Simulation summary

LC-ωPBE-D3(BJ)/SMD//B3LYP-D4 run on aqueous AlCl₂(H₂O)-NHAl(OH)₂(H₂O) + HCl reaction (Al–N cleavage, AlN cluster model), 3 additional explicit water molecules, 1 M preassociated etchant, incoming ligand binds to the metal first (remark: this method missed its lab check; the change with temperature is unreliable; a structure keeps a stray imaginary mode; the metal has fewer neighbors than in many solids, so may react far more easily than its film; the metal may hold too few waters; ωB97M-V's barriers on metals are below measured ones; forms with a further bridge, which can be much lower, were left out) finished: log10 of the per-bond transition state theory rate in s⁻¹ at 80 °C with 1 M preformed etchant complex = 0.5
HSE06 on r2SCAN geometries run on amorphous indium gallium oxide with an atomic In:Ga ratio of 2:1, In atom (bonded to 6 O; 2.32 Å from the defect) at interstitial H (charge +1; as a hydroxyl; nearest metals In at 2.3 Å, In at 2.6 Å, In at 2.7 Å, In at 2.7 Å and Ga at 3.0 Å) (remark: such values missed their lab check, which had only other elements; a learned potential made the glass) finished: indium-115 quadrupolar coupling C_Q = -265 MHz
r2SCAN with HSE06 band edges run on rutile titanium dioxide, Ti-site Co, each chemical potential set to the energy per atom of the pure element (remark: not checked against measurements) finished: formation energy with the Fermi level at midgap = 6.73 eV, energetically most favorable charge state, Fermi level halfway between VBM and CBM = -1 e
rev-vdW-DF2 run on (111) face of bare aluminum, ordered monolayer of the alcohol C8H18O (R-OH → RO* + ½ H2, R = octyl), 3.63 molecules/nm², 1 per cell (remark: not checked against measurements) finished: work function Φ of the uncoated substrate = 4.25 eV
r2SCAN+rVV10 run on 2-atom Ta cluster on bare NiSi(010), in the setting Pnma, whose b is the shortest axis, most stable isomer identified, with any surface reaction (remark: may include a change of the surface itself; it reacts with the surface, and a lower structure may well be missing; the thin slab distorts; the surface is metastable, as it has a lower form) finished: nearest-neighbor distance to a surface Si atom = 2.47 angstrom, net Bader charge of the cluster = 2.25 e
r2SCAN-D4/SMD//B3LYP-D4 with 12 explicit outer waters run on ligand exchange [Hf(OH)₄(H₂O)₂] + C₅H₂F₆O₂ → [Hf(C₅HF₆O₂)(OH)₃(H₂O)] + 2 H₂O in water, ligand, in any protonation state: hexafluoroacetylacetonate (remark: not checked against measurements, and ωB97M-V/SMD's mean absolute error on binding constants is 2.5 log units) finished: base-10 logarithm of the equilibrium constant at 25 °C = 10.5
RPBE//rev-vdW-DF2 run on Mo((CH₃)₃CN)2(N(CH₃)₂)2* → Mo((CH₃)₃CN)2(CH₃NCH₂)(N(CH₃)₂)* + H* on Mo(321) at an Al precoverage of 5.4 nm⁻², simulation cell of 1.67 nm² in the surface plane (remark: the clean surface's value is doubtful) finished: ETS(covered) − ETS(clean), both relative to the gas phase = 1.30 eV
HSE06 (relaxed in HSE06) run on F-for-O substitution in amorphous In-Ga oxide with 1 In to every 5 Ga, site average (remark: a learned potential made the glass; not checked against measurements; a lower hop is often missed; one hop doesn't show how mobile it is) finished: minimum single-hop activation energy for F migration, q = +1 = 1.40 eV
DFT (r2SCAN) run on TiAl (titanium aluminide) [No. 123], interstitial Ar diffusion, highest TS for 3D diffusion, Ar coordination: 3 Ti + 3 Al, off-lattice host Al (remark: run without spin, though r2SCAN would give the crystal moments) finished: lower Ar vibrational frequency ħω normal to the jump path in a rigid host lattice = 18 meV, upper local-mode energy ħω_⊥ of argon transverse to the path (frozen host) = 41 meV
r2SCAN+rVV10 run on amorphous Y₂O₃ network, reaction Y-O + HBr → Y-Br + H-O of one molecule with one Y-O bond, at one representative 2.45 Å Y–O bond, attacked Y coordinated by 7 O, leaving O by 4 Y at 88°, 91° and 141° to that bond (remark: a learned potential made the glass; other bonds change too; the molecule falls apart with no barrier; the attacked bond doesn't fully break) finished: zero-point contribution to the energy of reaction (referenced to the isolated molecule and pristine glass) = 0.17 eV
DFT (r2SCAN) run on amorphous In-Ga-Zn oxide (In:Ga:Zn = 3:1:1), Zn atom (bonded to 5 O; 3.29 Å from the defect) at an O vacancy with one H 2.2 Å away (charge -1; as H on metal; the missing O was bonded to 2 In and 1 Zn; the metals nearest to the vacant site are In at 1.6 Å, Zn at 1.7 Å, In at 2.4 Å, Ga at 3.3 Å and In at 3.5 Å) (remark: such values missed their lab check; a learned potential made the glass; it may ionize in a larger cell; metals trap two of the electrons, and in HSE06 such forms are almost never as stable as charge +1) finished: ⁶⁷Zn NMR quadrupolar coupling parameter C_Q = 18.6 MHz, asymmetry ηQ of the quadrupole coupling tensor = 0.42
harmonic transition-state theory on r2SCAN+rVV10//rev-vdW-DF2 run on the reaction SiH2I2* → SiH2I* + I* on Si-terminated NbSi2(10-12) precovered with 5.2 I per nm², 1.53 nm² cell (remark: the same calculation in rev-vdW-DF2 missed its lab check on clean surfaces' barriers; a lower path, on which other bonds change too, may exist) finished: common logarithm of the reaction probability per surface collision from the gas phase at 300 °C, layer blocking not included = -9.7
DFT (PBEsol) run on rutile TiO2 with 1 Bi for Ti and 1 Ta for Ti in 16 formula units, lowest arrangement found, stress-free, space group P1, the ideal rutile cell's axes a ≤ b (remark: the same calculation in r2SCAN+rVV10 missed its lab check; the rutile cell can't hold a distortion that may lower it; functionals disagree on how polar it is; the cell is polar, so this may be a frozen ferroelectric's response; undoped rutile TiO2 comes out much too soft) finished: ω_soft (E ∥ a) = 36 cm-1, frequency of the b-polarised soft phonon = 36 cm-1, soft phonon frequency for polarization along c = 46 cm-1, proportion of the ionic dielectric response along a arising from the soft phonon = 0.13, soft-mode share of the b-axis lattice permittivity = 0.10, soft-mode fraction of the ionic dielectric constant along c = 0.68
DFT (r2SCAN) run on CuAu-I ordered InGaAs₂, complex formed by a vacancy on the In sublattice and Ga-site Si, In and Ga in alternate (001) planes (the real alloy is mostly random), charge 0, C1 symmetry, atom: the defect's Si, with 4 As as neighbours (remark: a nearby empty level may soften the modes too much) finished: largest wavenumber from the one-atom partial Hessian (rest of the lattice frozen) = 326 cm-1, Einstein wavenumber along the intermediate principal axis (all other atoms fixed) = 313 cm-1, ν̃_E (softest axis, all other atoms fixed) = 306 cm-1
DFT (r2SCAN) run on O_2Ge≡Si• near the interface of SiO₂ on Ge(001), 1.1 Å into the amorphous SiO2 from interface 2, total charge 0, reaction: Si• + H2 → Si-H + H (remark: one path at one site in one model; the bonds that change differ from those named; the released atom ends up bonded, not free; an end point may not be fully relaxed; the path dips below its start; the same calculation in HSE06 missed its lab check) finished: relative energy of the initial state (zero: separated neutral dangling bond and H₂ gas molecule) = -0.61 eV
DFT (r2SCAN) run on amorphous gallium zinc oxide with an atomic Ga:Zn ratio of 1:5, Zn atom (bonded to 4 O; 2.54 Å from the defect) at interstitial H (charge -1; as a hydroxyl; nearest metals Zn at 2.5 Å, Zn at 2.5 Å, Zn at 3.3 Å, Zn at 3.4 Å and Zn at 3.6 Å) (remark: such values missed their lab check; a learned potential made the glass; it may ionize in a larger cell; metals trap two of the electrons, and in HSE06 such forms are almost never as stable as charge +1) finished: ⁶⁷Zn NMR quadrupolar coupling parameter C_Q = 12.7 MHz, asymmetry ηQ of the quadrupole coupling tensor = 0.53
rev-vdW-DF2//r2SCAN+rVV10 run on otherwise clean (001) surface of InAs in the β2(2×4) structure, reaction H2(g) + CH3* → H* + CH4(g) (exchange with a surface group; the molecule's H atom bonds to the surface group's C atom, and the rest of the molecule stays on the surface) at a surface In atom at the trench's edge, H on an adjacent As, 2.96 nm² surface cell (remark: not checked against measurements) finished: precursor-state adsorption energy before reaction (negative = bound) = -0.06 eV, reaction energy from separated reactants to separated products = 0.06 eV, reaction energy from separated reactants to separated products, best site found = -0.33 eV, reaction energy ΔE, separated reactants → adsorbed products (before desorption) = -0.13 eV, desorption energy of the gaseous product = 0.19 eV
r2SCAN with HSE06 band edges run on hexagonal La2O3 [P-3m1], Au on La's site (remark: spin-orbit coupling matters here, and is left out; less sure for a partly filled d or f shell; r2SCAN misplaces the host's 4f levels; the carriers may be the host's own; a charge may not be stable; the host's gap may be too narrow) finished: (4+/3+) level relative to the valence band maximum = 0.45 eV, (4+/3+) level's depth below the conduction band minimum = 4.84 eV, (3+/2+) level relative to the valence band maximum = 0.72 eV, (3+/2+) level's depth below the conduction band minimum = 4.56 eV, (2+/0) level relative to the valence band maximum = 1.17 eV, (2+/0) level's depth below the conduction band minimum = 4.12 eV
rev-vdW-DF2 run on SiH₂Cl₂* → SiH₂Cl* + Cl* step on CsCl-type RuSi(110) with Ru/Si termination and a PF₃ precoverage of 3.1 nm⁻², simulation cell of 0.97 nm² in the surface plane (remark: this method missed its lab check on clean surfaces' barriers; it may split as it lands; the barrier may be too high, as the path starts above the reactants' lowest state) finished: activation energy from the adsorbed reactant = 0.75 eV
ωB97X-D3(BJ) run on metathesis reaction PtH₂F₄ + SiH₄ → PtH₃F₃ + SiH₃F in the gas phase (remark: a species has a lower, rearranged form) finished: Pt-H bond length in the first product (bond formed by the reaction) = 1.55 angstrom, Mayer bond order between the newly bonded Pt and H atoms in the first product = 0.85, q_Hirshfeld(Pt) in product 1 = 0.66 e
transition-state theory on RPBE//r2SCAN+rVV10 run on HfF₄ (100), ligand transfer F* + BF2Cl → Cl* + BF3, which hands Cl to a top Hf atom (originally bonded to 6 F), lateral cell area of 1.52 nm² (remark: r2SCAN+rVV10 missed its lab check on barriers; the products lie above the transition state) finished: lg(r/s⁻¹) per free surface site at 150 °C, starting from the gas at a pressure of 1 Torr = -4.9, lg(r/s⁻¹) per free surface site at 250 °C, starting from the gas at a pressure of 1 Torr = -3.9, lg(r/s⁻¹) per free surface site at 350 °C, starting from the gas at a pressure of 1 Torr = -3.1
r2SCAN+rVV10 run on SrTiO₃-based perovskite alloy with 4 Ba on the Sr sublattice and 4 Zr on the Ti sublattice per 8 formula units, one quasirandom arrangement, vanishing stress tensor, sp. gr. P1, pseudocubic directions labeled so that a ≤ b ≤ c (remark: not checked against measurements; omits the quantum motion that keeps real SrTiO3 non-polar; includes local shifts around the defects) finished: average polar displacement of Ti along a = 0.063 angstrom, mean polar off-centring of titanium along the b axis = 0.069 angstrom, mean Ti polar displacement ⟨uc⟩ = 0.116 angstrom
optB88-vdW on rev-vdW-DF2 geometries run on unmodified AlN (101̄0) surface, ordered monolayer of the carboxylic acid C12H24O2 (R-COOH → RCOO* + H*, R = undecyl, H* on a surface anion), 3.24 molecules/nm², 1 per cell (remark: this kind of calculation missed its lab check; such changes were mostly too negative) finished: work function shift relative to the uncoated surface, from the vacuum potential step in the absence of band bending = -1.48 eV
LAK on r2SCAN geometries run on amorphous oxide with a metal composition of In:Ga:Zn = 1:3:2, Ga atom (bonded to 4 O; 3.78 Å from the defect) at interstitial H (charge +1; as a hydroxyl; nearest metals Ga at 2.4 Å, Zn at 2.6 Å, Ga at 2.7 Å, Ga at 2.9 Å and Zn at 3.0 Å) (remark: such values missed their lab check; a learned potential made the glass) finished: gallium-71 quadrupolar coupling C_Q = 15.5 MHz